DFT results

Within HSE06 hybrid DFT, the neutral bismuth vacancy (V<sub>Bi</sub>) in MgZr<sub>6</sub>Bi<sub>2</sub> [P31m] (27-atom cell, from the pure elements) (remark: doubtful: it includes the strain energy of another functional's geometry) is found to have a formation energy of 4.3 eV.

Within r2SCAN+rVV10, a neutral copper interstitial (Cu<sub>i</sub>) in Cd<sub>2</sub>Sn<sub>3</sub>ZnO<sub>6</sub> [Cm] (24-atom cell, from the pure elements) is found to have a formation energy of 1.5 eV.

Within r2SCAN meta-GGA, a neutral Sb vacancy (site 3 of 3) in GaAl3AsSb3 [P3m1] (32-atom cell, from the pure elements) is found to have a formation energy of 3.5 eV.

The neutral selenium vacancy (V<sub>Se</sub>) in a sheet of Sn<sub>3</sub>S<sub>4</sub>Se<sub>2</sub> (27-atom cell, from the pure elements) was studied in rSCAN (remark: doubtful: it includes the strain energy of another functional's geometry), where its formation energy equals 1.7 eV.

A neutral Zn-on-Hg antisite in CdHg2ZnTe4 [P-42m] (32-atom cell, from the pure elements) was studied in SOGGA (remark: doubtful: it includes the strain energy of another functional's geometry), where its formation energy equals -0.3 eV.

Within DFT-LDA, the neutral selenium vacancy (V<sub>Se</sub>) (next to 1 Cd, 2 Pb and 3 Sn) in PbCdSn<sub>2</sub>Se<sub>4</sub> [P-1] (32-atom cell, from the pure elements) (remark: doubtful: it includes the strain energy of another functional's geometry) is found to have a formation energy of 2.4 eV.

Within DFT (PBEsol), the neutral sulfur vacancy (V<sub>S</sub>) in NaLiH<sub>2</sub>S<sub>2</sub> [C2] (24-atom cell, from the pure elements) is found to have a formation energy of 2.3 eV.

Within HSE06 hybrid DFT, neutral interstitial magnesium (Mg<sub>i</sub>) in MgSc<sub>2</sub>In [Pmmm] (32-atom cell, from the pure elements) (remark: doubtful: it includes the strain energy of another functional's geometry) is found to have a formation energy of 3.0 eV.

A neutral carbon interstitial (C<sub>i</sub>) in MgLaPt [P31m] (27-atom cell, from the pure elements) was studied in r2SCAN+SOC (remark: doubtful: it includes the strain energy of another functional's geometry), where its formation energy equals 1.1 eV.

Within HSE06 hybrid DFT, a neutral V vacancy (next to 8 V) in V3Ir [Fm-3m] (32-atom cell, V-rich) (remark: doubtful: it includes the strain energy of another functional's geometry) is found to have a formation energy of 2.3 eV.

The neutral hafnium vacancy (V<sub>Hf</sub>) (12-fold site) in HfZrS<sub>3</sub>Te [P2/m] (24-atom cell, from the pure elements) was studied in rVV10, where its formation energy equals 4.8 eV.

Within PET-OMat-S+D3(BJ) (machine-learned potential), a neutral hydrogen interstitial (H<sub>i</sub>) in ordered HfSe<sub>1.25</sub>Te<sub>0.75</sub> [Pm] (24-atom cell, from the pure elements) is found to have a formation energy of 0.6 eV.